Computed values

transition-state theory on rev-vdW-DF2//r²SCAN+rVV10 gives the reaction HfCl4 → HfCl3* + Cl* at a full inhibitor layer of (dimethylamino)trimethylsilane (bound by SiMe3(NMe2) + H* → SiC3H9* + C2H7N; 2.8 per nm²) on hydroxylated wurtzite ZnO(0001), with 5.6 bridging OH per nm² (1.44 nm² cell, gas at 10 Pa) (remark: not checked against measurements; a product has no bond to the surface, and might desorb; a surface atom is drawn up, over an unknown barrier; the polar slab has an unscreened field; the product can fall back, so it assumes a further step that takes 1 s; with estimated vibrations) a log10(r_net / s⁻¹) per site at 150 °C, competing reactions neglected of -14.0, a log10(r_net / s⁻¹) per site at 250 °C, competing reactions neglected of -11.6 and a log10(r_net / s⁻¹) per site at 350 °C, competing reactions neglected of -10.3.
transition-state theory on rev-vdW-DF2//r²SCAN+rVV10 (no better than guessing on published processes) gives the initial uptake of Si(NCO)4 with no inhibitor on pair of bare Ru(0001) and, as its reference, amorphous SiO2 with 4.1 OH/nm² (precursor partial pressure 10 Pa) (remark: this method missed its lab check on sticking probabilities; first steps on ideal surfaces, not a film's selectivity; one patch of a glass that a learned potential made; the reference surface relaxed to a lower form; the slab has a lower form; this approach missed its lab check on selectivity; uptake on Ru(0001) may be too high) a log10 of the ratio of the uptake rate on Ru(0001) to that on SiO2 at 150 °C of 11.0 and a log10 of the ratio of the uptake rate on Ru(0001) to that on SiO2 at 250 °C of 10.4.
rev-vdW-DF2//r²SCAN+rVV10 gives the reaction [C6H6N]* + MoO2Cl2 → Cl* + [C6H6N]MoO2Cl* at a full inhibitor layer of aniline (bound by aniline → C6H6N* + ½ H2; 4.0 per nm²) on Ru(0001), with a quarter layer of O in hcp hollows (2×2) (1.76 nm² cell) (remark: not checked against measurements) an energy of the adsorbed products relative to the separated reactants of 0.81 eV.
r²SCAN+rVV10 gives the reaction C6H18NSi2* → CH2* + C5H16NSi2* at a full inhibitor layer of hexamethyldisilazane (bound by SiMe3(NHSiMe3) → Si2C6H18N* + ½ H2; 2.0 per nm²) on bare W(110) (1.48 nm² cell) (remark: this method missed its lab check on layers' densities and losses; some of the layer's molecules broke further as it was packed; the products may lie far above their lowest places) an energy of reaction to the adsorbed products of -0.24 eV.
r²SCAN+rVV10 gives the reaction Co(CO)2* + H2 → Co(CO)(H2)* + CO (with the co-reactant's H-H bond parted) on methylated amorphous SiO2 (a model of SiOCH), with 2.8 Si-CH3 and 1.4 OH per nm², carrying the product of O-H* + CoCp(CO)2 → O-Co(CO)2* + CpH (lateral cell area: 1.45 nm²) (remark: one patch of a glass that a learned potential made; the slab may have a lower form) a length of the new Co-H bond in the product of 1.42 Å.
rev-vdW-DF2//r²SCAN+rVV10 predicts that the reaction Mo(cht)(CO)3 → Mo(cht)(CO)2* + CO* (and then CO leaves to the gas; Mo(cht)(CO)3 = tricarbonyl(cycloheptatriene)molybdenum) at a full inhibitor layer of ethanol (bound by EtOH → C2H5O* + ½ H2; 6.7 per nm²) on clean TiN(100) (lateral cell area: 1.78 nm²) (remark: not checked against measurements; a higher saddle may lie on the way; from a constrained structure, not a true saddle; its electronic state is in doubt) has a ΔE‡ (from the adsorbed state) of 2.49 eV.
transition-state theory on ωB97M-V//r²SCAN+rVV10 gives the reaction MoF5* + H2 → MoHF4* + HF on amorphous MoO3 with 4.1 OH/nm² (native-oxide model for Mo) after O-H* + MoF6 → O-MoF5* + HF (A = 1.46 nm², P = 10 Pa) (remark: not checked against measurements; from a constrained structure, not a true saddle; one patch of a glass that a learned potential made; the precursor's own reaction is doubtful; with estimated vibrations) an Arrhenius parameter Ea for the rate constant from the adsorbed state at 250 °C of 1.58 eV, a log10 of the rate constant from the adsorbed state in s⁻¹ at 250 °C of -3.7 and a log10 of the reaction probability at 250 °C of -16.3.
optB88-vdW//r²SCAN+rVV10 predicts that tris(cyclopentadienyl)lanthanum adsorbed on a full inhibitor layer of aniline (bound by aniline + OH* → C6H6N* + H2O; 4.2 per nm²), less one molecule per cell, on a-HfO2 with a surface OH coverage of 6.7 per nm² (lateral cell area: 1.19 nm²) (remark: not checked against measurements; one patch of a glass that a learned potential made) has a molecular adsorption energy (negative if bound) of -1.34 eV.
transition-state theory on rev-vdW-DF2//r²SCAN+rVV10 gives the reaction MoO2Cl2 → MoO2Cl2 (which only trades Cl with the surface, and is left with no bond to it) on Cu(100), with half a layer of Cl in fourfold hollows (c(2×2)) (1.01 nm² cell, gas at 10 Pa) (remark: this method missed its lab check on sticking probabilities; a higher saddle may lie on the way; a product has no bond to the surface, and might desorb; the saddle may be that of another motion) a log10(k_−1/s⁻¹) for the reverse step at 250 °C of 5.0.
transition-state theory on rev-vdW-DF2//r²SCAN+rVV10 gives MoCl5 adsorbed on a full inhibitor layer of butanethiol (bound by BuSH → C4H9S* + ½ H2; 5.0 per nm²) on 0.50 ML O/Mo(110) in the (2×1) phase (3-fold hollow sites) (lateral cell area: 1.82 nm²) (remark: not checked against measurements; each molecule is taken to wait as the bound ion; the adsorbed precursor is ionized, so this holds only at about one per cell; with estimated vibrations) an Arrhenius activation energy of molecular desorption at 400 °C of 1.17 eV, a lg(k_des/s⁻¹), molecular desorption, T = 250 °C of 5.6, a lg(k_des/s⁻¹), molecular desorption, T = 400 °C of 8.1 and a lg(k_des/s⁻¹), molecular desorption, T = 550 °C of 9.7.
transition-state theory on r²SCAN+rVV10 gives the reaction CoCp(CO)2 → C7H4CoO2* + H* (by C-H scission; CoCp(CO)2 = dicarbonyl(cyclopentadienyl)cobalt) on bare Co(0001) (0.84 nm² cell, gas at 10 Pa) (remark: this method missed its lab check on sticking probabilities; with estimated vibrations) an Arrhenius parameter Ea for the rate constant from the adsorbed state at 250 °C of 0.90 eV, a lg(A/s⁻¹) for the forward reaction of the adsorbed reactant, T = 250 °C of 13.3, a log10 of the rate constant from the adsorbed state in s⁻¹ at 250 °C of 4.6 and a log10 of the reaction probability at 250 °C of 0.0.
transition-state theory on HSE06-D3(BJ)//r²SCAN+rVV10 gives the reaction O-[C4H12NSi]* + MoCl5 → O-MoCl4* + [C4H12NSi]Cl at a full inhibitor layer of bis(dimethylamino)dimethylsilane (bound by SiMe2(NMe2)2 + H* → SiC4H12N* + C2H7N; 2.0 per nm²) on β-Si3N4(0001) with 6.0 OH and 6.0 NH per nm² (1.50 nm² cell, gas at 10 Pa) (remark: not checked against measurements; an unconfirmed saddle; its electronic state is in doubt; the slab has a lower form; with estimated vibrations) a log10 of the rate constant from the adsorbed state in s⁻¹ at 400 °C of -15.8.